Calculated properties

Formula; Case; Method; Remark; Result
Mo(NMe2)4 adsorbed on amorphous SiO2 with 4.1 OH per nm²; coverage 0.69 per nm², intact; ωB97M-V//r2SCAN+rVV10; "the same calculation in r2SCAN+rVV10 missed its lab check; one small patch, and a learned potential made the glass; the surface is metastable, as it has a lower form; at best metastable, as a reacted form is lower in r2SCAN+rVV10"; binding energy to the surface (negative if bound) -1.30 eV
OH on amorphous Al2O3 bearing 7.2 nm⁻² F; coverage 0.90 per nm², intact; HSE06-D3//r2SCAN+rVV10; "not checked against measurements; one small patch, and a learned potential made the glass; the surface is metastable, as it has a lower form"; binding energy to the surface (negative if bound) -1.82 eV
Si-precovered Mo(110) (10.7 Si per nm²) with adsorbed MoCl5; 1.12 nm² cell; r2SCAN+rVV10//rev-vdW-DF2; "the same calculation in rev-vdW-DF2 missed its lab check on clean surfaces; an adsorbed state may be short-lived; it may split as it lands"; "ΔE_ads (negative for stable adsorption) -3.56 eV; E_ads − E_ads(clean surface), positive if weaker 3.39 eV"
SF6 adsorbed on silicon (100)-(2×1) terminated with one F per dimer atom; coverage 0.85 per nm², intact; HSE06-D3//r2SCAN+rVV10; "not checked against measurements; at best metastable, as a reacted form is lower in r2SCAN+rVV10"; binding energy to the surface (negative if bound) -0.22 eV
SiMe3(NMe2) adsorbed on amorphous HfO2 with 6.7 OH per nm²; coverage 0.84 per nm², intact; r2SCAN+rVV10; "not checked against measurements; one small patch, and a learned potential made the glass"; binding energy to the surface (negative if bound) -1.18 eV
SiH2(NHtBu)2 adsorbed on β-Si3N4(0001) with 6.0 OH and 6.0 NH per nm²; coverage 0.67 per nm², intact; ωB97M-V//r2SCAN+rVV10; "not checked against measurements; the surface is metastable, as it has a lower form"; binding energy to the surface (negative if bound) -0.95 eV
TiBr4 on Ru(0001) with every fcc hollow filled by H; coverage 0.99 per nm², intact; rev-vdW-DF2; not checked against measurements; binding energy to the surface (negative if bound) -0.48 eV
MoO2Cl2 adsorbed on bare Si0.5Ge0.5(100), with buckled dimers (p(2×2)); coverage 0.82 per nm², intact; RPBE-D3//r2SCAN+rVV10; "the same calculation in r2SCAN+rVV10 missed its lab check; one random arrangement of the alloy; at best metastable, as a reacted form is lower in r2SCAN+rVV10"; binding energy to the surface (negative if bound) -1.65 eV